Formula & Space group & Case & Functional & Remark & Calculated E_gap [eV] \\
\hline
MoS2Se2Ta & Pm & - & PBEsol & - & 0.0 \\
LiPt & - & slab model of the (11-20) surface, thickness ≈ 8 Å & HSE06 & - & 0.0 \\
GeSi2 & Imm2 & - & HSE06@PBE & - & 1.1 \\
Zn3AlGaO6 & Pm & - & HSE06 & - & 2.9 \\
AlAs3BGa(11-20) & P3m1 & film 5.8 angstroms in thickness & HSE06@PBE & - & 0.9 \\
Au2As2P & C2/m & - & HSE06 & - & 0.4 \\
OZn & - & slab model of the (10-10) surface, ca. 11 Å thick, outermost zinc exchanged for nickel & PBE & doubtful: the gap is so narrow that the bands may be crossed or inverted & 0.1 \\
SiGeO4 & P21 & - & HSEsol & - & 6.3 \\
In2SeS & P63mc & sheet, 3 layers & HSE06@PBE & - & 1.6 \\
IrBr3 & C2/m & sheet, 1 layer & PBE+D3(BJ) & - & 1.8 \\
ordered Mg0.5Cd0.5S0.5Se0.5 & P3m1 & - & LDA & - & 1.1 \\
S6Sn2Zr & C2/m & - & r2SCAN+D3(BJ) & - & 1.0 \\